First-principles data

Rb2PdCl3F (Amm2) by the Bethe-Salpeter equation for an X-ray absorption spectrum (on r2SCAN's bands) -> Bethe–Salpeter F 1s photoabsorption cross section at the lowest-energy peak 1.18 Mb
BaMgF4 (Cmc21) by the Bethe-Salpeter equation for an X-ray absorption spectrum (on r2SCAN's bands) (remark: at one of F's 4 sites) -> Bethe–Salpeter F 1s photoabsorption cross section at the lowest-energy peak 2.01 Mb
LiTaF6 (R-3) by the Bethe-Salpeter equation for an X-ray absorption spectrum (on r2SCAN's bands) -> Bethe–Salpeter F 1s photoabsorption cross section at the lowest-energy peak 1.64 Mb
BaCaF4 (Cmc21) by the Bethe-Salpeter equation for an X-ray absorption spectrum (on r2SCAN's bands) (remark: at one of F's 4 sites) -> Bethe–Salpeter F 1s photoabsorption cross section at the lowest-energy peak 1.64 Mb
CaPtF6 (R-3) by the Bethe-Salpeter equation for an X-ray absorption spectrum (on r2SCAN's bands) -> Bethe–Salpeter F 1s photoabsorption cross section at the lowest-energy peak 1.96 Mb
TlSbF6 (R-3m) by the Bethe-Salpeter equation for an X-ray absorption spectrum (on r2SCAN's bands) -> Bethe–Salpeter F 1s photoabsorption cross section at the lowest-energy peak 1.76 Mb
MgIn2F8 (C2/m) by the Bethe-Salpeter equation for an X-ray absorption spectrum (on r2SCAN's bands) -> Bethe–Salpeter F 1s photoabsorption cross section at the lowest-energy peak 1.01 Mb
BaSnF6 (R-3) by the Bethe-Salpeter equation for an X-ray absorption spectrum (on r2SCAN's bands) -> Bethe–Salpeter F 1s photoabsorption cross section at the lowest-energy peak 1.37 Mb
K3GaF6 (Fm-3m) by the Bethe-Salpeter equation for an X-ray absorption spectrum (on r2SCAN's bands) -> Bethe–Salpeter F 1s photoabsorption cross section at the lowest-energy peak 0.56 Mb
Rb2PdF6 (Fm-3m) by the Bethe-Salpeter equation for an X-ray absorption spectrum (on r2SCAN's bands) -> Bethe–Salpeter F 1s photoabsorption cross section at the lowest-energy peak 2.08 Mb
fluorite CdF2 (Fm-3m) by the Bethe-Salpeter equation for an X-ray absorption spectrum (on r2SCAN's bands) -> Bethe–Salpeter F 1s photoabsorption cross section at the lowest-energy peak 1.40 Mb
Te2O3F2 (P-1) by the Bethe-Salpeter equation for an X-ray absorption spectrum (on r2SCAN's bands) (remark: at one of F's 2 sites) -> Bethe–Salpeter F 1s photoabsorption cross section at the lowest-energy peak 1.88 Mb
Tl4Mg3F10 (I4/mmm) by the Bethe-Salpeter equation for an X-ray absorption spectrum (on r2SCAN's bands) (remark: at one of F's 4 sites) -> Bethe–Salpeter F 1s photoabsorption cross section at the lowest-energy peak 0.90 Mb
ZnSb2F8 (C2/m), element: F, site: F2 by the Bethe-Salpeter equation for an X-ray absorption spectrum (on r2SCAN's bands) (remark: at one of F's 3 sites) -> Bethe–Salpeter F 1s photoabsorption cross section at the lowest-energy peak 2.02 Mb
BaZnF4 (Cmc21) by the Bethe-Salpeter equation for an X-ray absorption spectrum (on r2SCAN's bands) (remark: at one of F's 4 sites) -> Bethe–Salpeter F 1s photoabsorption cross section at the lowest-energy peak 1.33 Mb
rhombohedral GaF3 by the Bethe-Salpeter equation for an X-ray absorption spectrum (on r2SCAN's bands) -> Bethe–Salpeter F 1s photoabsorption cross section at the lowest-energy peak 1.46 Mb
Ni2In-type CaF2 by the Bethe-Salpeter equation for an X-ray absorption spectrum (on r2SCAN's bands) (remark: at one of F's 2 sites) -> Bethe–Salpeter F 1s photoabsorption cross section at the lowest-energy peak 1.79 Mb